DFT results

With GGA-PBE, we obtain for the Ta2NbC3 (001) surface (space group #71) (19.0 Å film) a vacuum work function of 4.2 eV.
With GGA-PBE, we obtain for the LaMn2Si2 (101) surface (space group #139) (3.8 Å film) a vacuum work function of 4.6 eV.
Calculations on the TiTaC2 (110) surface (space group #123) (13.3 Å film) with GGA-PBE yield a vacuum work function of 3.8 eV.
Calculations on the hR3-calcium disilicide (10-11) surface (12.9 Å film) with r²SCAN yield a vacuum work function of 4.0 eV.